DFT results

When Na6Be8O11 [No. 2] is calculated with r2SCAN, the cv at 298 K is 1.06 kJ/(kg K). We ran r2SCAN and r2SCAN+rVV10 on AlPSe2S2 [P222] (remark: signs depend on the cell's orientation) and found that its purely electronic Pockels coefficient r52 is 0.47 pm/V, its purely electronic Pockels coefficient r41 is 0.44 pm/V and its purely electronic Pockels coefficient r63 is 0.42 pm/V. We ran r2SCAN on LaBiO2S [No. 156] and found that its largest linear electro-optic coefficient is 10.1 pm/V, its largest product of the cubed refractive index and the Pockels coefficient is 171 pm/V and its highest n³r normalized by the relative permittivity in the field direction is 4.81 pm/V. When holes in AuGaO2 [R-3m] is calculated with HSE06 with spin–orbit coupling, the maximum power factor per unit relaxation time (PF/τ) at room temperature is 25 ×10¹⁰ W/(m K² s), the maximum power factor per unit relaxation time (PF/τ) at 600 K is 75 ×10¹⁰ W/(m K² s) and the maximum power factor per unit relaxation time (PF/τ) at 900 K is 120 ×10¹⁰ W/(m K² s). When imiterite (Ag2HgS2) [P21/c] is calculated with r2SCAN, the static dielectric constant is 15.9. We ran r2SCAN+U on Cs5CdNi4F15 [No. 194] and found that its maximum phonon frequency is 486 cm⁻¹, its average phonon wavenumber is 212 cm⁻¹, its Debye temperature from the mean lattice vibrational frequency is 407 K, its largest gap in the vibrational density of states (VDOS) is 27 cm⁻¹, its ZPE is 39.4 meV/atom and its cv at 298 K is 0.432 kJ/(kg K). When YCuZnP2 [No. 156] is calculated with r2SCAN (remark: without LO-TO splitting), the highest optical phonon frequency at Γ is 340 cm⁻¹. When p-type transport in Ag2GeTe3 [No. 9] is calculated with r2SCAN with spin–orbit coupling (remark: The undoped crystal's own electrons and holes change the coefficient by 10 μV/K or more up to 10¹⁹ per cm³ at 300 K, up to 10¹⁹ at 600 K and up to 10²⁰ at 900 K, and the second set's often at heavier doping and lower temperature too. Those values, of which some even have their sign reversed, hang on the gap, and on giving electrons and holes the same relaxation time. r2SCAN usually makes a gap too narrow. HSE06 gives these bands a gap of 0.27 eV), the thermoelectric power at 900 K and a carrier density of 1e+18 cm⁻³ is -20 uV/K, the thermoelectric power at 900 K and a carrier density of 1e+19 cm⁻³ is 10 uV/K, the thermoelectric power at 900 K and a carrier density of 1e+20 cm⁻³ is 169 uV/K and the thermoelectric power at 900 K and a carrier density of 1e+21 cm⁻³ is 92 uV/K.